DFT results

gas-phase dissociation Ir(C5Me5)(C2H4)⁻ → Ir(C5Me5)⁻ + C2H4; ωB97M-V//ωB97X-D3(BJ) (remark: not checked against measurements); dissociation energy at 0 K: 2.72 eV
F⁻ + SnFBr₂ dissociation channel of isolated SnF₂Br₂⁻; ωB97M-V//ωB97X-D3(BJ) (remark: not checked against measurements); dissociation energy at 0 K: 3.86 eV
amorphous InGaZnO₄ quenched at 270 K/ps, Zn atom (bonded to 5 O; 3.85 Å from the defect) at an O vacancy holding one H (charge +1; as H on metal; the missing O was bonded to 2 In and 1 Zn; nearest metals Zn at 1.9 Å, In at 2.1 Å, In at 2.3 Å, Ga at 3.2 Å and Ga at 3.3 Å); HSE06 on r2SCAN geometries (remark: such values missed their lab check; a learned potential made the glass); quadrupole coupling C_Q of ⁶⁷Zn: 33.5 MHz
aqueous ligand substitution [MoO₃(OH)]⁻ + H₄SiO₄ → [MoO₃(H₃SiO₄)]⁻ + H₂O, ligand, in any protonation state: silicate; ωB97M-V/C-PCM//B3LYP-D4 with no outer waters (remark: not checked against measurements, and ωB97M-V/SMD's mean absolute error on binding constants is 8.1 log units); log10 of the equilibrium constant at 25 °C: 1.3
molybdenum disilicide, (2 1 -1) surface plane, C11b structure, unreconstructed, vicinal to (110), lowest-energy edge termination in PBEsol at midway chemical potentials, whose least coordinated atom is Si with 5 neighbours, stoichiometric; PBEsol (remark: not checked against measurements); work function: 4.52 eV
Al(CH₃)₃ adsorbate on Ni(111); optB88-vdW//rev-vdW-DF2 (remark: the same calculation in rev-vdW-DF2 missed its lab check on binding energies; some starts fell apart, so it may be short-lived); harmonic free energy of adsorption at 10 Pa (200 °C): -0.11 eV; harmonic free energy of adsorption at 10 Pa (300 °C): 0.16 eV; harmonic free energy of adsorption at 10 Pa (400 °C): 0.43 eV
gas-phase dissociative ionization e⁻ + GeMe2F2 → GeMeF2⁺ + CH3 + 2 e⁻; B2GP-PLYP-D3(BJ)//ωB97X-D3(BJ) (remark: not checked against measurements); thermochemical threshold energy at 0 K: 11.71 eV
the gas-phase dissociative electron attachment e⁻ + Mo(NtBu)H → MoH + NtBu⁻; ωB97M-V//ωB97X-D3(BJ) (remark: not checked against measurements); thermochemical threshold energy at 0 K: 3.70 eV